Computed values

niobium titanium oxide (NbTiO4) (I-4m2), (100) slab, 3.9 Å thick
functional: revPBE
density of states N(E) averaged over approximately EF ± 0.2 eV: 0.445 states/eV per atom

Au-Al compound Au2Al, (001)-oriented film, thickness t ≈ 9 Å
functional: PBE
density of states N(E) averaged over approximately EF ± 0.2 eV: 0.309 states/eV per atom

YCl (R-3m), sheet, 2 layers
functional: rev-vdW-DF2
density of states N(E) averaged over approximately EF ± 0.2 eV: 1.631 states/eV per atom

GeSb2Te4 (R-3m)
functional: PBEsol
remark: doubtful
density of states N(E) averaged over approximately EF ± 0.2 eV: 0.324 states/eV per atom

molybdenum nitride (Mo2N) (R-3m), (11-20) slab, 4.4 Å thick
functional: LDA
density of states N(E) averaged over approximately EF ± 0.2 eV: 0.788 states/eV per atom

titanium cobalt silicide (TiCoSi) (Pnma), (100) slab, 9.1 Å thick
functional: r2SCAN
density of states N(E) averaged over approximately EF ± 0.2 eV: 0.683 states/eV per atom

TiMoSi2 (P-6m2)
functional: PBE
density of states N(E) averaged over approximately EF ± 0.2 eV: 0.514 states/eV per atom
mean magnitude of the group velocity on the Fermi surface: 4.093 10⁵ m/s

titanium tantalum silicide (TiTaSi4) (F222), (110) slab, 4.2 Å thick
functional: PBE
density of states N(E) averaged over approximately EF ± 0.2 eV: 0.712 states/eV per atom

calcium palladium phosphide (CaPd2P2) (I4/mmm), (100) slab, 8.2 Å thick
functional: r2SCAN+rVV10
remark: doubtful
density of states N(E) averaged over approximately EF ± 0.2 eV: 0.353 states/eV per atom

beta-SrSi2 (I41/amd), (110) surface, 6.3 Å film
functional: PBE+D3
density of states N(E) averaged over approximately EF ± 0.2 eV: 0.348 states/eV per atom

CrB (Cmcm)
functional: PBEsol
density of states N(E) averaged over approximately EF ± 0.2 eV: 0.666 states/eV per atom
mean magnitude of the group velocity on the Fermi surface: 3.412 10⁵ m/s

Co-Ag compound CoAg (P-6m2), (11-20) slab, 6.7 Å thick
functional: r2SCAN
density of states N(E) averaged over approximately EF ± 0.2 eV: 0.553 states/eV per atom
spin polarisation of the electronic states near the Fermi level: -35.25 %
largest local magnetic moment (spin contribution): 2.006 Bohr magnetons

Li-Tl-In compound Li5TlIn (R3m)
functional: r2SCAN
density of states N(E) averaged over approximately EF ± 0.2 eV: 0.306 states/eV per atom

CoPdO2 delafossite (10-10), 5.0 Å thick
functional: PW91
density of states N(E) averaged over approximately EF ± 0.2 eV: 0.834 states/eV per atom

Fe-Co-Pt compound FeCoPt (Imm2)
functional: PBE
density of states N(E) averaged over approximately EF ± 0.2 eV: 1.068 states/eV per atom
mean magnitude of the group velocity on the Fermi surface: 2.844 10⁵ m/s
spin polarisation of the electronic states near the Fermi level: -67.50 %
largest local magnetic moment (spin contribution): 2.772 Bohr magnetons

Ru-Fe compound RuFe (Pm-3m), (110) slab, 10.5 Å thick
functional: vdW-DF-cx
density of states N(E) averaged over approximately EF ± 0.2 eV: 1.477 states/eV per atom
spin polarisation of the electronic states near the Fermi level: -3.97 %
largest local magnetic moment (spin contribution): 2.834 Bohr magnetons

PtZrSb2Br2 (Pm), two-dimensional crystal, 2L
functional: PBE
remark: doubtful: the cells may differ in a second way, such as a distortion that only some of them made, so their differences needn't come from the stated change
density of states N(E) averaged over approximately EF ± 0.2 eV: 0.522 states/eV per atom

Pd-Pt-Sn compound PdPtSn8 (C222), (100) slab, 6.4 Å thick
functional: PBEsol
density of states N(E) averaged over approximately EF ± 0.2 eV: 0.326 states/eV per atom

zirconium titanium silicide (ZrTiSi2) (Pmc2_1), (010) slab, 15.4 Å thick
functional: LDA
density of states N(E) averaged over approximately EF ± 0.2 eV: 0.628 states/eV per atom

Li-Al compound Li3Al2 (R-3m), (0001) slab, 14.0 Å thick
functional: PBEsol
density of states N(E) averaged over approximately EF ± 0.2 eV: 0.436 states/eV per atom

zirconium nitride (ZrN), (10-10)-oriented film, thickness ~8 Å, Hf replacing the outermost Zr atoms
functional: LDA
density of states N(E) averaged over approximately EF ± 0.2 eV: 0.388 states/eV per atom

Mn2STe (11-20) (R3m), 6.3 Å thick
functional: PBEsol
density of states N(E) averaged over approximately EF ± 0.2 eV: 0.484 states/eV per atom
spin polarisation of the electronic states near the Fermi level: 70.25 %
largest local magnetic moment (spin contribution): 4.674 Bohr magnetons

titanium niobium aluminum carbide (TiNbAlC) (P-6m2), (11-20) slab, 6.2 Å thick
functional: PBE
density of states N(E) averaged over approximately EF ± 0.2 eV: 0.687 states/eV per atom

Mo, (111)-oriented film, thickness ~13 Å, In replacing the outermost Mo atoms
functional: PBEsol
density of states N(E) averaged over approximately EF ± 0.2 eV: 0.899 states/eV per atom